Calculated properties

| Formula | Space group | System | Method | Remark | Result |
|---|---|---|---|---|---|
| tetragonal RhIr2V | P4/mmm | +2% biaxial strain in the (110) plane, other dimensions held | BEEF-vdW | - | DOS within ~0.2 eV of E_F 0.621 states/eV per atom; ⟨v_F⟩ 4.452 10⁵ m/s; strain energy 23.00 meV per atom; direction-averaged in-plane stress σ_ip (positive for tension) 12.58 GPa |
| tetragonal ZrTe | P4/nmm | - | r2SCAN | - | shear modulus (VRH average) 30.46 GPa; Hill-averaged Young's modulus 73.15 GPa; elastic stiffness constant C11 142.5 GPa; elastic stiffness constant C12 67.47 GPa; elastic stiffness constant C13 14.08 GPa; elastic stiffness constant C33 27.14 GPa |
| orthorhombic TiNa2Tl2Te4 | C222 | on the lattice of Cs2Na2TiTe4 | r2SCAN | without LO-TO splitting | highest phonon wavenumber at q = 0 (without LO–TO splitting) 287 cm-1 |
| KTlS3 | Cmc21 | +3.38% shear strain between [001] and [010] | r2SCAN+D4+SOC | - | strain energy 0.855 meV per atom; shearing stress (τ) 0.307 GPa |